Computed values

crystal & space group & case & functional & result \\
\hline
tetragonal Ta2NbSb & P42/mmc & - & DFT (LDA) & E_f -0.21 eV per atom \\
orthorhombic TiRh5 & Cmmm & ε_[001] = -2%, uniaxial & DFT-PBEsol & cell volume per atom 13.6 Å³/atom \\